Computed values

Crystal, Space group, Theory, Shear elastic modulus [GPa], Young's modulus E [GPa]
yttrium magnesium telluride Y2MgTe4, R-3m, r2SCAN+rVV10, 19, 46